Crystal & System & Functional & Remark & Shortest distance from the molecule's O to the surface's Ti [Å] & Height of the precursor's Mo above the undisturbed layer's top heavy atom [Å] & Net Bader charge of the adsorbed molecule [e] \\
\hline
bare TiN(100) surface & tricarbonyl(cycloheptatriene)molybdenum adsorbed on a full inhibitor layer of 3-hexyne (bound by hexyne → C6H9* + ½ H2; 2.8 per nm²), less one molecule per cell,, supercell area of 1.78 nm² & r²SCAN+rVV10 & its electronic state is in doubt & 2.18 & -0.2 & -0.57 \\